DFT results

Compound	Symmetry	System	Theory	Formation energy [eV]
In2Tl3I5	No. 12	neutral indium on the thallium site (In_Tl) (site 2 of 2), vs. pure elements, 30 atoms/cell	DFT (r2SCAN)	0.50